We ran r2SCAN+U on Cs2RbCoF6 (Fm-3m) and found that its calculated density is 4.58 g/cm3. We ran DFT-r2SCAN on ScNiSi (C2/m) and found that its calculated density is 4.92 g/cm3, its decomposition energy (negative if stable) is 93 meV atom⁻¹, its cohesive energy per atom is 5.27 eV atom⁻¹ and its total density of states (TDOS) at E_F is 0.42 per eV per atom.